Relaxed structures from a DFT study of Y at the Σ17 (530)[001] symmetric tilt grain boundary in bcc Mo

They can include metastable forms and reference structures, such as a clean host or a free molecule. Learned potentials proposed many of the starting structures, and made any amorphous part.

A periodic cell (Mo143Y), relaxed in r2SCAN with the first 24 atoms held:
144
Lattice="9.4523 0 0 4.7262 9.186 0 0 0 26.3686" pbc="T T T"
Mo 3.284 4.9 0.523
Mo 6.435 4.9 0.523
Mo 9.585 4.9 0.523
Mo 4.811 7.105 0.649
Mo 7.962 7.105 0.649
Mo 11.112 7.105 0.649
Mo 2.116 0.154 1.606
Mo 5.267 0.154 1.606
Mo 8.418 0.154 1.606
Mo 3.649 2.293 1.946
Mo 6.8 2.293 1.946
Mo 9.951 2.293 1.946
Mo 6.012 6.886 24.422
Mo 9.163 6.886 24.422
Mo 12.314 6.886 24.422
Mo 4.479 4.747 24.763
Mo 7.63 4.747 24.763
Mo 10.781 4.747 24.763
Mo 2.448 2.512 25.72
Mo 5.598 2.512 25.72
Mo 8.749 2.512 25.72
Mo 0.921 0.307 25.845
Mo 4.072 0.307 25.845
Mo 7.223 0.307 25.845
Mo 5.048 4.441 2.576
Mo 8.199 4.441 2.574
Mo 11.349 4.441 2.574
Mo 3.482 6.634 3.03
Mo 6.633 6.636 3.032
Mo 9.784 6.637 3.032
Mo 5.147 8.752 3.636
Mo 8.297 8.754 3.636
Mo 11.449 8.754 3.635
Mo 1.992 1.768 4.166
Mo 5.143 1.769 4.166
Mo 8.294 1.771 4.164
Mo 3.543 3.914 4.689
Mo 6.692 3.913 4.688
Mo 9.845 3.913 4.687
Mo 5.114 6.074 5.225
Mo 8.265 6.072 5.221
Mo 11.416 6.075 5.222
Mo 6.702 8.224 5.777
Mo 9.851 8.226 5.776
Mo 13.004 8.225 5.768
Mo 3.551 1.208 6.301
Mo 6.702 1.205 6.302
Mo 9.853 1.201 6.294
Mo 1.967 3.368 6.85
Mo 5.12 3.369 6.853
Mo 8.266 3.364 6.851
Mo 3.544 5.527 7.38
Mo 6.698 5.524 7.379
Mo 9.843 5.523 7.37
Mo 5.13 7.68 7.933
Mo 8.281 7.679 7.919
Mo 11.425 7.676 7.934
Mo 1.976 0.667 8.458
Mo 5.129 0.672 8.456
Mo 8.276 0.654 8.457
Mo 3.524 2.809 8.999
Mo 6.675 2.803 9.005
Mo 9.824 2.794 8.965
Mo 5.103 5.005 9.527
Mo 8.244 5.002 9.518
Mo 11.409 5.002 9.517
Mo 6.746 7.138 10.099
Mo 9.95 7.148 10.067
Mo 13.063 7.119 10.125
Mo 0.464 0.136 10.561
Mo 3.627 0.115 10.561
Mo 6.775 0.105 10.57
Mo 8.137 2.241 11.219
Mo 1.849 2.288 11.219
Mo 4.994 2.299 11.229
Mo 9.741 4.285 11.522
Mo 3.399 4.431 11.578
Mo 6.516 4.417 11.595
Mo 5.362 6.705 12.443
Mo 11.813 6.677 12.622
Mo 6.948 9.023 12.645
Y 8.617 6.578 12.656
Mo 13.287 8.868 12.651
Mo 10.157 9.015 12.685
Mo 7.691 4.11 13.746
Mo 4.59 4.332 13.717
Mo 10.881 4.303 13.698
Mo 3.039 2.127 13.879
Mo 6.159 2.1 13.933
Mo 9.361 2.056 13.904
Mo 5.772 9.023 14.798
Mo 8.916 9.068 14.819
Mo 12.082 9.062 14.801
Mo 4.233 6.905 15.149
Mo 10.559 6.928 15.194
Mo 7.349 6.924 15.268
Mo 2.808 4.764 15.775
Mo 5.959 4.756 15.806
Mo 9.114 4.771 15.771
Mo 10.686 2.57 16.244
Mo 4.387 2.581 16.253
Mo 7.539 2.556 16.29
Mo 9.033 0.438 16.849
Mo 2.726 0.461 16.859
Mo 5.884 0.45 16.854
Mo 5.892 7.426 17.382
Mo 9.033 7.434 17.39
Mo 12.187 7.432 17.372
Mo 4.332 5.281 17.905
Mo 7.49 5.27 17.923
Mo 10.633 5.279 17.902
Mo 2.762 3.125 18.441
Mo 5.913 3.117 18.45
Mo 9.066 3.118 18.441
Mo 1.176 0.962 18.992
Mo 4.328 0.966 18.994
Mo 7.48 0.957 18.998
Mo 4.324 7.983 19.523
Mo 7.479 7.985 19.519
Mo 10.628 7.984 19.516
Mo 5.909 5.823 20.072
Mo 9.062 5.822 20.071
Mo 12.211 5.822 20.068
Mo 4.332 3.655 20.596
Mo 7.485 3.651 20.599
Mo 10.636 3.654 20.596
Mo 2.749 1.499 21.149
Mo 5.899 1.497 21.15
Mo 9.05 1.501 21.148
Mo 5.901 8.523 21.684
Mo 9.053 8.523 21.683
Mo 12.204 8.52 21.681
Mo 4.358 6.374 22.207
Mo 7.509 6.375 22.205
Mo 10.66 6.375 22.203
Mo 2.787 4.173 22.729
Mo 5.938 4.171 22.732
Mo 9.089 4.172 22.732
Mo 1.119 2.05 23.34
Mo 4.27 2.05 23.34
Mo 7.421 2.048 23.338
Mo 7.413 9.039 23.795
Mo 10.565 9.038 23.795
Mo 13.716 9.039 23.793

A periodic cell (Mo143Y), relaxed in r2SCAN with the first 24 atoms held:
144
Lattice="9.4523 0 0 4.7262 9.186 0 0 0 26.3686" pbc="T T T"
Mo 3.284 4.9 0.523
Mo 6.435 4.9 0.523
Mo 9.585 4.9 0.523
Mo 4.811 7.105 0.649
Mo 7.962 7.105 0.649
Mo 11.112 7.105 0.649
Mo 2.116 0.154 1.606
Mo 5.267 0.154 1.606
Mo 8.418 0.154 1.606
Mo 3.649 2.293 1.946
Mo 6.8 2.293 1.946
Mo 9.951 2.293 1.946
Mo 6.012 6.886 24.422
Mo 9.163 6.886 24.422
Mo 12.314 6.886 24.422
Mo 4.479 4.747 24.763
Mo 7.63 4.747 24.763
Mo 10.781 4.747 24.763
Mo 2.448 2.512 25.72
Mo 5.598 2.512 25.72
Mo 8.749 2.512 25.72
Mo 0.921 0.307 25.845
Mo 4.072 0.307 25.845
Mo 7.223 0.307 25.845
Mo 5.052 4.42 2.573
Mo 8.202 4.421 2.575
Mo 11.353 4.422 2.575
Mo 3.487 6.614 3.031
Mo 6.639 6.616 3.027
Mo 9.789 6.614 3.031
Mo 5.146 8.726 3.631
Mo 8.298 8.724 3.631
Mo 11.448 8.726 3.632
Mo 1.993 1.738 4.171
Mo 5.144 1.74 4.175
Mo 8.294 1.74 4.175
Mo 3.541 3.875 4.697
Mo 6.695 3.877 4.689
Mo 9.846 3.877 4.697
Mo 5.114 6.023 5.212
Mo 8.266 6.027 5.223
Mo 11.415 6.031 5.222
Mo 6.703 8.176 5.769
Mo 9.852 8.178 5.77
Mo 13.003 8.177 5.769
Mo 3.547 1.153 6.299
Mo 6.699 1.157 6.303
Mo 9.854 1.154 6.295
Mo 1.965 3.311 6.863
Mo 5.115 3.311 6.872
Mo 8.273 3.308 6.873
Mo 3.542 5.469 7.387
Mo 6.698 5.46 7.381
Mo 9.847 5.471 7.386
Mo 5.13 7.59 7.876
Mo 8.282 7.603 7.912
Mo 11.433 7.607 7.919
Mo 8.274 0.602 8.448
Mo 1.992 0.602 8.45
Mo 5.132 0.6 8.453
Mo 3.525 2.734 9.013
Mo 6.665 2.728 9.023
Mo 9.784 2.737 8.996
Mo 5.085 4.932 9.525
Mo 8.231 4.916 9.539
Mo 11.376 4.899 9.542
Mo 6.785 7.011 10.103
Mo 9.937 7.066 10.118
Mo 13.08 7.057 10.121
Mo 6.799 0.024 10.532
Mo 5.177 9.059 10.456
Mo 8.419 9.171 10.537
Mo 4.967 2.221 11.278
Mo 8.025 2.183 11.345
Y 1.706 2.055 11.579
Mo 6.502 4.374 11.584
Mo 9.63 4.435 11.62
Mo 3.394 4.474 11.581
Mo 5.475 6.631 12.642
Mo 8.653 6.608 12.599
Mo 11.774 6.696 12.565
Mo 13.469 8.904 12.635
Mo 7.194 8.655 12.677
Mo 10.266 8.893 12.653
Mo 4.507 4.3 13.738
Mo 7.647 4.324 13.749
Mo 10.822 4.375 13.767
Mo 6.054 2.168 14.017
Mo 9.158 2.208 14.122
Mo 2.947 2.18 14.198
Mo 1.085 0.005 14.705
Mo 12.111 9.148 14.731
Mo 8.961 9.132 14.767
Mo 4.261 6.99 15.14
Mo 7.409 6.965 15.183
Mo 10.562 6.989 15.151
Mo 5.946 4.846 15.786
Mo 2.807 4.869 15.812
Mo 9.098 4.866 15.802
Mo 4.366 2.632 16.297
Mo 7.518 2.637 16.291
Mo 10.674 2.654 16.308
Mo 5.903 0.492 16.838
Mo 9.057 0.491 16.828
Mo 2.741 0.48 16.857
Mo 5.89 7.512 17.356
Mo 9.043 7.507 17.379
Mo 12.196 7.513 17.366
Mo 4.338 5.346 17.909
Mo 7.486 5.344 17.912
Mo 10.637 5.351 17.913
Mo 9.067 3.173 18.448
Mo 2.764 3.173 18.454
Mo 5.92 3.173 18.455
Mo 1.178 1.01 18.997
Mo 4.332 1.011 18.999
Mo 7.484 1.008 18.995
Mo 4.33 8.031 19.516
Mo 7.481 8.028 19.521
Mo 10.634 8.032 19.516
Mo 5.914 5.873 20.066
Mo 9.064 5.868 20.071
Mo 12.216 5.87 20.069
Mo 4.337 3.695 20.599
Mo 7.486 3.692 20.596
Mo 10.636 3.694 20.6
Mo 2.752 1.531 21.152
Mo 5.902 1.53 21.156
Mo 9.053 1.532 21.151
Mo 5.902 8.553 21.684
Mo 9.053 8.553 21.683
Mo 12.204 8.553 21.68
Mo 4.361 6.4 22.205
Mo 7.509 6.399 22.204
Mo 10.662 6.401 22.206
Mo 2.788 4.196 22.728
Mo 5.938 4.196 22.727
Mo 9.09 4.195 22.73
Mo 1.117 2.067 23.34
Mo 4.267 2.067 23.339
Mo 7.418 2.067 23.337
Mo 7.413 9.053 23.794
Mo 10.563 9.053 23.796
Mo 13.714 9.053 23.794

A periodic cell (Mo143Y), relaxed in r2SCAN with the first 24 atoms held:
144
Lattice="9.4523 0 0 4.7262 9.186 0 0 0 26.3686" pbc="T T T"
Mo 3.284 4.9 0.523
Mo 6.435 4.9 0.523
Mo 9.585 4.9 0.523
Mo 4.811 7.105 0.649
Mo 7.962 7.105 0.649
Mo 11.112 7.105 0.649
Mo 2.116 0.154 1.606
Mo 5.267 0.154 1.606
Mo 8.418 0.154 1.606
Mo 3.649 2.293 1.946
Mo 6.8 2.293 1.946
Mo 9.951 2.293 1.946
Mo 6.012 6.886 24.422
Mo 9.163 6.886 24.422
Mo 12.314 6.886 24.422
Mo 4.479 4.747 24.763
Mo 7.63 4.747 24.763
Mo 10.781 4.747 24.763
Mo 2.448 2.512 25.72
Mo 5.598 2.512 25.72
Mo 8.749 2.512 25.72
Mo 0.921 0.307 25.845
Mo 4.072 0.307 25.845
Mo 7.223 0.307 25.845
Mo 5.049 4.432 2.574
Mo 8.199 4.431 2.571
Mo 11.351 4.429 2.574
Mo 3.487 6.63 3.038
Mo 6.638 6.63 3.038
Mo 9.786 6.627 3.029
Mo 5.146 8.739 3.63
Mo 8.299 8.743 3.641
Mo 11.446 8.742 3.639
Mo 1.991 1.745 4.168
Mo 8.29 1.749 4.169
Mo 5.141 1.755 4.172
Mo 3.541 3.897 4.683
Mo 6.691 3.895 4.685
Mo 9.841 3.894 4.688
Mo 5.112 6.058 5.226
Mo 8.263 6.054 5.214
Mo 11.412 6.053 5.213
Mo 6.704 8.203 5.791
Mo 9.85 8.202 5.777
Mo 12.994 8.207 5.791
Mo 3.552 1.193 6.307
Mo 6.699 1.187 6.308
Mo 9.85 1.174 6.3
Mo 1.961 3.327 6.822
Mo 8.266 3.327 6.834
Mo 5.115 3.342 6.856
Mo 3.552 5.501 7.365
Mo 6.69 5.498 7.369
Mo 9.843 5.503 7.378
Mo 5.135 7.653 7.935
Mo 8.267 7.662 7.915
Mo 11.467 7.655 7.908
Mo 1.972 0.641 8.471
Mo 5.129 0.616 8.486
Mo 8.278 0.634 8.48
Mo 9.814 2.737 8.981
Mo 3.511 2.807 8.995
Mo 6.665 2.786 9
Mo 11.429 4.855 9.446
Mo 8.195 4.885 9.48
Mo 5.091 4.981 9.526
Mo 3.656 7.091 10.132
Mo 6.746 7.088 10.124
Y 9.946 7.017 10.387
Mo 0.493 0.077 10.589
Mo 3.601 0.207 10.595
Mo 6.817 0.157 10.618
Mo 4.992 2.314 11.246
Mo 1.838 2.235 11.277
Mo 8.133 2.22 11.282
Mo 9.625 4.275 11.564
Mo 3.346 4.446 11.569
Mo 6.528 4.417 11.583
Mo 5.539 6.662 12.569
Mo 7.055 8.793 12.658
Mo 13.333 8.839 12.676
Mo 10.155 8.964 12.71
Mo 11.947 6.62 12.945
Mo 8.714 6.555 13.055
Mo 4.541 4.304 13.71
Mo 10.844 4.311 13.705
Mo 7.686 4.264 13.752
Mo 3.011 2.115 13.877
Mo 6.117 2.117 13.965
Mo 9.297 2.112 13.951
Mo 5.804 9.092 14.777
Mo 8.946 9.125 14.836
Mo 12.103 9.137 14.811
Mo 4.252 6.948 15.174
Mo 7.395 6.943 15.195
Mo 10.553 6.966 15.209
Mo 2.802 4.795 15.763
Mo 5.95 4.793 15.79
Mo 9.113 4.794 15.792
Mo 4.374 2.614 16.264
Mo 7.532 2.606 16.287
Mo 10.682 2.61 16.253
Mo 9.045 0.473 16.844
Mo 2.733 0.473 16.855
Mo 5.894 0.475 16.864
Mo 5.885 7.465 17.389
Mo 9.044 7.464 17.397
Mo 12.196 7.466 17.382
Mo 4.336 5.313 17.907
Mo 7.486 5.312 17.913
Mo 10.643 5.312 17.909
Mo 2.762 3.149 18.439
Mo 5.913 3.147 18.445
Mo 9.066 3.147 18.445
Mo 1.177 0.993 18.997
Mo 4.326 0.992 19
Mo 7.481 0.988 19
Mo 4.33 8.008 19.517
Mo 7.477 8.009 19.524
Mo 10.633 8.009 19.529
Mo 5.91 5.841 20.076
Mo 9.063 5.842 20.074
Mo 12.213 5.843 20.071
Mo 4.333 3.675 20.596
Mo 7.485 3.675 20.599
Mo 10.637 3.676 20.597
Mo 2.75 1.517 21.15
Mo 9.053 1.515 21.149
Mo 5.901 1.518 21.153
Mo 5.903 8.539 21.684
Mo 9.053 8.539 21.684
Mo 12.204 8.538 21.685
Mo 4.361 6.389 22.204
Mo 7.512 6.389 22.207
Mo 10.662 6.387 22.207
Mo 2.788 4.183 22.73
Mo 5.939 4.183 22.733
Mo 9.09 4.183 22.73
Mo 1.119 2.059 23.34
Mo 4.27 2.059 23.34
Mo 7.421 2.06 23.341
Mo 7.412 9.047 23.795
Mo 10.563 9.046 23.796
Mo 13.714 9.047 23.794

A periodic cell (Mo143Y), relaxed in r2SCAN with the first 24 atoms held:
144
Lattice="9.4523 0 0 4.7262 9.186 0 0 0 26.3686" pbc="T T T"
Mo 3.284 4.9 0.523
Mo 6.435 4.9 0.523
Mo 9.585 4.9 0.523
Mo 4.811 7.105 0.649
Mo 7.962 7.105 0.649
Mo 11.112 7.105 0.649
Mo 2.116 0.154 1.606
Mo 5.267 0.154 1.606
Mo 8.418 0.154 1.606
Mo 3.649 2.293 1.946
Mo 6.8 2.293 1.946
Mo 9.951 2.293 1.946
Mo 6.012 6.886 24.422
Mo 9.163 6.886 24.422
Mo 12.314 6.886 24.422
Mo 4.479 4.747 24.763
Mo 7.63 4.747 24.763
Mo 10.781 4.747 24.763
Mo 2.448 2.512 25.72
Mo 5.598 2.512 25.72
Mo 8.749 2.512 25.72
Mo 0.921 0.307 25.845
Mo 4.072 0.307 25.845
Mo 7.223 0.307 25.845
Mo 5.045 4.436 2.575
Mo 8.196 4.434 2.573
Mo 11.347 4.434 2.574
Mo 3.48 6.629 3.032
Mo 6.631 6.631 3.034
Mo 9.78 6.631 3.03
Mo 5.143 8.742 3.63
Mo 8.292 8.746 3.634
Mo 11.445 8.745 3.634
Mo 1.985 1.759 4.17
Mo 5.136 1.761 4.168
Mo 8.288 1.761 4.168
Mo 3.535 3.902 4.688
Mo 6.686 3.903 4.689
Mo 9.836 3.906 4.687
Mo 5.106 6.062 5.221
Mo 8.256 6.059 5.218
Mo 11.407 6.059 5.218
Mo 6.693 8.212 5.78
Mo 9.841 8.209 5.77
Mo 12.994 8.212 5.774
Mo 3.542 1.192 6.301
Mo 6.689 1.191 6.297
Mo 9.845 1.193 6.286
Mo 1.953 3.348 6.858
Mo 8.257 3.348 6.86
Mo 5.107 3.353 6.852
Mo 3.531 5.509 7.378
Mo 6.685 5.508 7.381
Mo 9.832 5.508 7.379
Mo 8.268 7.646 7.913
Mo 11.415 7.644 7.904
Mo 5.118 7.654 7.923
Mo 5.108 0.639 8.441
Mo 1.965 0.641 8.47
Mo 8.268 0.637 8.456
Mo 3.502 2.8 8.99
Mo 6.658 2.79 8.996
Mo 9.808 2.778 9.004
Mo 5.082 4.989 9.519
Mo 8.23 4.97 9.532
Mo 11.378 4.979 9.526
Mo 6.749 7.085 10.141
Mo 9.893 7.084 10.108
Mo 13.061 7.09 10.125
Mo 3.562 0.108 10.503
Mo 6.809 0.084 10.45
Mo 0.457 0.092 10.561
Mo 4.966 2.318 11.177
Mo 8.11 2.22 11.271
Mo 1.817 2.257 11.264
Mo 3.37 4.411 11.581
Mo 6.513 4.396 11.571
Mo 9.677 4.367 11.57
Mo 11.809 6.559 12.516
Mo 5.48 6.67 12.579
Mo 6.961 8.869 12.642
Y 10.176 8.941 12.656
Mo 13.37 8.854 12.668
Mo 8.609 6.512 12.78
Mo 4.566 4.306 13.729
Mo 7.719 4.293 13.71
Mo 10.862 4.284 13.715
Mo 3.013 2.1 13.911
Mo 9.33 2.119 13.908
Mo 6.169 2.197 14.057
Mo 5.8 9.082 14.794
Mo 12.154 9.105 14.836
Mo 8.898 9.089 14.89
Mo 4.257 6.924 15.155
Mo 7.394 6.932 15.16
Mo 10.568 6.925 15.18
Mo 2.818 4.79 15.773
Mo 5.965 4.802 15.798
Mo 9.125 4.795 15.777
Mo 4.389 2.604 16.27
Mo 7.548 2.614 16.282
Mo 10.694 2.594 16.257
Mo 9.054 0.463 16.849
Mo 2.746 0.459 16.856
Mo 5.906 0.46 16.862
Mo 9.054 7.447 17.396
Mo 12.202 7.446 17.39
Mo 5.9 7.452 17.384
Mo 4.341 5.301 17.908
Mo 7.497 5.305 17.908
Mo 10.648 5.304 17.906
Mo 2.771 3.138 18.439
Mo 5.922 3.141 18.449
Mo 9.076 3.139 18.442
Mo 1.183 0.984 19.007
Mo 4.339 0.982 18.999
Mo 7.487 0.982 18.995
Mo 4.335 7.998 19.516
Mo 7.487 8.001 19.521
Mo 10.639 7.999 19.522
Mo 5.918 5.838 20.073
Mo 9.069 5.836 20.072
Mo 12.219 5.837 20.074
Mo 4.34 3.669 20.598
Mo 7.492 3.668 20.599
Mo 10.644 3.671 20.597
Mo 9.058 1.509 21.147
Mo 2.756 1.512 21.151
Mo 5.907 1.511 21.151
Mo 5.907 8.532 21.687
Mo 9.057 8.533 21.683
Mo 12.209 8.535 21.684
Mo 4.363 6.385 22.204
Mo 7.514 6.384 22.206
Mo 10.666 6.384 22.205
Mo 2.791 4.179 22.731
Mo 5.941 4.179 22.731
Mo 9.092 4.179 22.73
Mo 1.12 2.056 23.339
Mo 4.272 2.055 23.341
Mo 7.422 2.056 23.343
Mo 7.415 9.044 23.794
Mo 10.566 9.044 23.796
Mo 13.717 9.045 23.792

A periodic cell (Mo143Y), relaxed in r2SCAN with the first 24 atoms held:
144
Lattice="9.4523 0 0 4.7262 9.186 0 0 0 26.3686" pbc="T T T"
Mo 3.284 4.9 0.523
Mo 6.435 4.9 0.523
Mo 9.585 4.9 0.523
Mo 4.811 7.105 0.649
Mo 7.962 7.105 0.649
Mo 11.112 7.105 0.649
Mo 2.116 0.154 1.606
Mo 5.267 0.154 1.606
Mo 8.418 0.154 1.606
Mo 3.649 2.293 1.946
Mo 6.8 2.293 1.946
Mo 9.951 2.293 1.946
Mo 6.012 6.886 24.422
Mo 9.163 6.886 24.422
Mo 12.314 6.886 24.422
Mo 4.479 4.747 24.763
Mo 7.63 4.747 24.763
Mo 10.781 4.747 24.763
Mo 2.448 2.512 25.72
Mo 5.598 2.512 25.72
Mo 8.749 2.512 25.72
Mo 0.921 0.307 25.845
Mo 4.072 0.307 25.845
Mo 7.223 0.307 25.845
Mo 5.047 4.443 2.575
Mo 8.199 4.44 2.575
Mo 11.349 4.442 2.576
Mo 3.483 6.636 3.034
Mo 6.635 6.635 3.035
Mo 9.786 6.638 3.034
Mo 5.146 8.752 3.638
Mo 8.297 8.757 3.642
Mo 11.449 8.758 3.643
Mo 1.991 1.77 4.173
Mo 5.145 1.77 4.167
Mo 8.296 1.768 4.173
Mo 3.543 3.909 4.693
Mo 6.694 3.91 4.694
Mo 9.844 3.916 4.694
Mo 5.114 6.073 5.227
Mo 8.265 6.075 5.224
Mo 11.416 6.075 5.223
Mo 6.699 8.221 5.775
Mo 9.851 8.227 5.785
Mo 13.005 8.222 5.776
Mo 3.545 1.202 6.314
Mo 6.704 1.206 6.312
Mo 9.851 1.205 6.302
Mo 1.969 3.38 6.855
Mo 5.118 3.364 6.864
Mo 8.27 3.377 6.859
Mo 3.544 5.527 7.377
Mo 6.694 5.526 7.378
Mo 9.846 5.537 7.386
Mo 5.133 7.676 7.939
Mo 8.286 7.679 7.934
Mo 11.433 7.68 7.93
Mo 2.015 0.675 8.429
Mo 8.256 0.672 8.441
Mo 5.127 0.66 8.475
Mo 3.535 2.808 8.998
Mo 6.674 2.806 9.005
Mo 9.831 2.817 8.994
Mo 5.096 4.988 9.533
Mo 8.243 5.012 9.528
Mo 11.4 5.014 9.525
Mo 6.805 7.06 10.138
Mo 9.919 7.122 10.143
Mo 13.012 7.052 10.144
Mo 3.654 0.116 10.596
Mo 6.757 0.114 10.586
Y 0.488 0.141 10.71
Mo 5.015 2.265 11.256
Mo 8.094 2.342 11.271
Mo 1.949 2.38 11.26
Mo 3.396 4.408 11.584
Mo 6.539 4.404 11.593
Mo 9.691 4.426 11.578
Mo 8.613 6.643 12.539
Mo 11.767 6.642 12.635
Mo 5.48 6.633 12.653
Mo 13.167 8.799 12.743
Mo 10.161 8.866 12.673
Mo 7.16 8.806 12.763
Mo 4.577 4.291 13.727
Mo 7.723 4.301 13.733
Mo 10.869 4.284 13.726
Mo 9.321 2.093 13.836
Mo 3.037 2.119 13.914
Mo 6.176 2.1 13.906
Mo 5.765 9.065 14.775
Mo 8.938 9.056 14.799
Mo 12.052 9.052 14.82
Mo 4.246 6.903 15.169
Mo 7.394 6.896 15.176
Mo 10.533 6.894 15.167
Mo 2.818 4.763 15.783
Mo 5.971 4.764 15.785
Mo 9.119 4.752 15.784
Mo 7.533 2.56 16.245
Mo 10.684 2.562 16.243
Mo 4.381 2.569 16.252
Mo 2.725 0.437 16.838
Mo 9.039 0.436 16.833
Mo 5.871 0.445 16.867
Mo 5.884 7.433 17.372
Mo 9.032 7.423 17.376
Mo 12.185 7.428 17.379
Mo 4.335 5.279 17.902
Mo 7.486 5.276 17.904
Mo 10.636 5.275 17.902
Mo 2.762 3.113 18.433
Mo 5.912 3.122 18.438
Mo 9.063 3.111 18.434
Mo 1.178 0.961 18.987
Mo 4.327 0.958 18.987
Mo 7.481 0.961 18.987
Mo 4.326 7.982 19.512
Mo 7.477 7.981 19.511
Mo 10.628 7.977 19.518
Mo 5.91 5.822 20.066
Mo 9.061 5.819 20.067
Mo 12.212 5.818 20.066
Mo 4.332 3.651 20.59
Mo 7.484 3.651 20.59
Mo 10.633 3.652 20.59
Mo 2.747 1.498 21.145
Mo 5.899 1.497 21.143
Mo 9.05 1.497 21.145
Mo 5.901 8.521 21.679
Mo 9.052 8.521 21.678
Mo 12.203 8.521 21.677
Mo 4.359 6.373 22.201
Mo 7.509 6.373 22.2
Mo 10.659 6.372 22.202
Mo 2.787 4.172 22.729
Mo 5.938 4.171 22.728
Mo 9.089 4.171 22.729
Mo 1.121 2.049 23.335
Mo 4.27 2.049 23.336
Mo 7.422 2.049 23.335
Mo 7.413 9.038 23.792
Mo 10.565 9.039 23.791
Mo 13.716 9.039 23.793

A periodic cell (Mo143Y), relaxed in r2SCAN with the first 24 atoms held:
144
Lattice="9.4523 0 0 4.7262 9.186 0 0 0 26.3686" pbc="T T T"
Mo 3.284 4.9 0.523
Mo 6.435 4.9 0.523
Mo 9.585 4.9 0.523
Mo 4.811 7.105 0.649
Mo 7.962 7.105 0.649
Mo 11.112 7.105 0.649
Mo 2.116 0.154 1.606
Mo 5.267 0.154 1.606
Mo 8.418 0.154 1.606
Mo 3.649 2.293 1.946
Mo 6.8 2.293 1.946
Mo 9.951 2.293 1.946
Mo 6.012 6.886 24.422
Mo 9.163 6.886 24.422
Mo 12.314 6.886 24.422
Mo 4.479 4.747 24.763
Mo 7.63 4.747 24.763
Mo 10.781 4.747 24.763
Mo 2.448 2.512 25.72
Mo 5.598 2.512 25.72
Mo 8.749 2.512 25.72
Mo 0.921 0.307 25.845
Mo 4.072 0.307 25.845
Mo 7.223 0.307 25.845
Mo 5.046 4.448 2.58
Mo 8.196 4.447 2.58
Mo 11.347 4.442 2.574
Mo 3.478 6.64 3.037
Mo 6.631 6.641 3.029
Mo 9.783 6.64 3.036
Mo 5.142 8.753 3.643
Mo 8.293 8.753 3.641
Mo 11.444 8.761 3.642
Mo 1.988 1.769 4.167
Mo 5.139 1.774 4.169
Mo 8.291 1.775 4.168
Mo 3.536 3.912 4.685
Mo 6.688 3.92 4.699
Mo 9.838 3.913 4.686
Mo 5.108 6.077 5.239
Mo 8.264 6.076 5.237
Mo 11.412 6.079 5.218
Mo 6.695 8.229 5.785
Mo 9.847 8.247 5.78
Mo 12.997 8.247 5.78
Mo 3.545 1.208 6.299
Mo 6.696 1.223 6.312
Mo 9.845 1.209 6.302
Mo 1.96 3.354 6.848
Mo 5.112 3.372 6.862
Mo 8.257 3.37 6.864
Mo 3.569 5.551 7.339
Mo 9.798 5.552 7.337
Mo 6.687 5.536 7.395
Mo 5.123 7.693 7.94
Mo 8.262 7.694 7.933
Mo 11.418 7.706 7.93
Mo 1.968 0.654 8.482
Mo 5.118 0.686 8.477
Mo 8.27 0.683 8.482
Mo 3.555 2.752 9.011
Mo 6.662 2.814 9.02
Mo 9.775 2.752 9.018
Mo 5.105 5.005 9.548
Mo 8.216 5.005 9.556
Y 11.382 5.007 9.583
Mo 6.753 7.125 10.146
Mo 9.846 7.22 10.155
Mo 13.116 7.198 10.166
Mo 0.471 0.107 10.602
Mo 3.621 0.113 10.596
Mo 6.769 0.139 10.608
Mo 1.844 2.259 11.301
Mo 5.003 2.273 11.279
Mo 8.14 2.272 11.265
Mo 6.52 4.434 11.601
Mo 3.446 4.392 11.663
Mo 9.589 4.404 11.679
Mo 8.566 6.692 12.529
Mo 5.443 6.68 12.56
Mo 11.763 6.681 12.602
Mo 6.986 8.865 12.677
Mo 10.135 8.869 12.686
Mo 13.282 8.897 12.689
Mo 4.605 4.266 13.745
Mo 7.734 4.284 13.732
Mo 10.906 4.28 13.732
Mo 3.037 2.09 13.902
Mo 6.2 2.077 13.876
Mo 9.33 2.089 13.929
Mo 5.765 9.042 14.801
Mo 8.918 9.036 14.805
Mo 12.072 9.037 14.81
Mo 4.244 6.896 15.146
Mo 7.395 6.895 15.148
Mo 10.541 6.894 15.149
Mo 2.831 4.747 15.788
Mo 9.135 4.748 15.791
Mo 5.989 4.751 15.803
Mo 4.398 2.548 16.252
Mo 7.548 2.548 16.252
Mo 10.701 2.553 16.255
Mo 2.733 0.427 16.846
Mo 5.884 0.426 16.847
Mo 9.037 0.427 16.848
Mo 5.889 7.419 17.373
Mo 9.041 7.414 17.375
Mo 12.192 7.415 17.376
Mo 4.344 5.269 17.9
Mo 7.494 5.266 17.897
Mo 10.645 5.268 17.901
Mo 2.772 3.104 18.438
Mo 5.922 3.103 18.441
Mo 9.073 3.105 18.438
Mo 1.185 0.95 18.989
Mo 4.335 0.95 18.989
Mo 7.486 0.95 18.991
Mo 4.334 7.971 19.512
Mo 7.484 7.969 19.51
Mo 10.635 7.971 19.511
Mo 5.918 5.812 20.065
Mo 9.069 5.812 20.068
Mo 12.219 5.811 20.067
Mo 4.34 3.645 20.59
Mo 7.49 3.646 20.59
Mo 10.641 3.644 20.591
Mo 2.754 1.49 21.144
Mo 5.905 1.49 21.145
Mo 9.055 1.49 21.143
Mo 5.907 8.515 21.679
Mo 9.057 8.515 21.679
Mo 12.208 8.514 21.679
Mo 4.361 6.368 22.2
Mo 7.512 6.368 22.201
Mo 10.662 6.368 22.2
Mo 2.789 4.167 22.729
Mo 5.94 4.168 22.729
Mo 9.092 4.166 22.73
Mo 1.123 2.046 23.338
Mo 4.273 2.046 23.337
Mo 7.424 2.047 23.336
Mo 7.417 9.035 23.792
Mo 10.567 9.035 23.792
Mo 13.718 9.036 23.791
